At the r2SCAN with HSE06 band edges level, the Pb_{Bi} defect in Ba3Bi2(PO4)4 (C2/c) shows an unpaired electron count at charge +1 of 0.00, an unpaired electron count at charge 0 of 1 and an unpaired electron count at charge -1 of 0.00.